First-principles data

## Li2MgGa4Se8 in No. 81
r2SCAN+rVV10 results
theoretical density: 4.35 g/cm^3
cohesive energy per atom: 3.54 eV per atom

## Tc2Ru12Rh2Si16H in No. 107, spin-paired calculation
DFT-r2SCAN results
theoretical density: 8.49 g/cm^3
cohesive energy per atom: 5.89 eV per atom
total density of states (TDOS) at E_F: 0.189 per eV per atom

## Nb2N3 in No. 62, (013) facet
DFT-r2SCAN results
specific surface energy: 1.52 J/m2

## aluminium tantalate in No. 109
DFT (LDA) results
shear modulus: 125 GPa
tensile modulus: 320 GPa

## Ra2ZnTeO6 in No. 186
DFT-r2SCAN results
theoretical minimum direct band gap: 2.53 eV

## ScWMo2 in No. 129
DFT-PBEsol results
theoretical density: 10.20 g/cm^3
ΔE vs. competing phases: 6 meV per atom
total density of states (TDOS) at E_F: 0.51 per eV per atom

## Ba7SnV16O40(SeO3)8 in Pm
DFT-r2SCAN results
E_f: -2.27 eV per atom

## vanadium(IV) sulfide in No. 194
r2SCAN+rVV10 results
atomic volume: 17.5 Å³/atom

## Ti3Mo2Tc2 in Cmcm, (131) surface
DFT-r2SCAN results
specific surface energy: 2.79 J/m2

## Zr2GeSeS4 in No. 160
DFT-HSE06 results
theoretical bandgap energy: 1.05 eV

## cubic lanthanum aluminum oxide in No. 221, (110) facet
r2SCAN+rVV10 results
remark: about 1.5 eV less on a face of like energy; the crystal distorts in a learned potential
depth of the valence band maximum below the vacuum level in semilocal DFT: 6.77 eV
semi-local DFT electron affinity (EA): 2.78 eV

## Ag3RhF6 in No. 12
DFT-HSE06 results
theoretical bandgap energy: 2.68 eV

## AgPb2Nb3O10 in No. 44
DFT-r2SCAN results
E_f: -2.29 eV per atom

## RbCaVO4 in P21/m
an optimally tuned hybrid (PBE-based) results
short-range HFX fraction α_SR (tuned): 23.0 %
⟨r²⟩ − ⟨r⟩² of the Wannier function used for tuning: 1.17 Å²

## PtSnGe in No. 64
DFT-r2SCAN results
atomic volume: 19.6 Å³/atom

## BaW24Al4B24As2 in No. 111
DFT-r2SCAN results
E_f: -0.38 eV per atom

## 2H-LaBr2 in P63/mmc
DFT-HSE06 results
theoretical minimum direct band gap: 1.63 eV

## Mg2Sn3Se7S in No. 198, Cu_i center
r2SCAN+rVV10 results
remark: may include the filling of a band
binding energy of a single interstitial Cu atom: 0.15 eV

## sodium metagallate in No. 62
G0W0@r2SCAN, before the exciton results
one-shot GW bandgap before subtracting the exciton binding energy: 5.33 eV

## cation-ordered orthorhombic zinc titanium nitride, V_Ti^{0} center, titanium-rich environment
DFT-r2SCAN results
E_f: 9.71 eV

## Ni2RuRe3O11F in P-1
DFT-r2SCAN results
compression modulus: 199 GPa

## CuNi40IrTe32 in No. 6
DFT-r2SCAN results
tensile modulus: 83 GPa

## ordered Ga0.875Al0.125P in No. 216
r2SCAN+rVV10 results
magnetic moment per atom: 0.00 Bohr magnetons per atom

## Gd2NH in No. 166
DFT-r2SCAN results
atomic volume: 15.5 Å³/atom